[HISS] Co₅Cu [No. 187], (11-20) facet, 6.2 Å thin film: calculated VBM–CBM gap = 0.00 eV
[HSE] SnSi3 [Pmmn], neutral Si-on-Sn antisite, 32-atom cell: calculated largest energy gap near the Fermi level = 0.869 eV, calculated E_LUMO − E_HOMO = 0.869 eV
[GGA-PBEsol] SrPdP [No. 187]: lowest ω_opt(Γ) (< 0 if imaginary) = 115.6 1/cm
[MACE-MPA-0+D3(BJ) (machine-learned potential)] AgSe₂TaO₇ [No. 63]: formation energy per atom = -1.53 eV atom⁻¹
[HSE] Rb2K2OBr2 [I4/mmm], (001) surface, 8.6 Å film: valence band maximum below the vacuum level = 3.38 eV
[WC] SnZr₂STe₄Se [No. 8]: N(E) within ~0.4 eV of EF = 0.462 states/eV per atom
[PET-MAD-S 1.6+D3(BJ) (machine-learned potential)] NaLi2LaP2 [P-3m1], (10-10) surface, 11.1 Å film: surface energy per unit area = 1.46 J m⁻²
[HSE] TiNi₄P₂ [No. 136], (0 0 1) facet, 5.3 Å thin film (remark: doubtful: it includes the strain energy of another functional's geometry): surface energy per unit area = 2.06 J m⁻²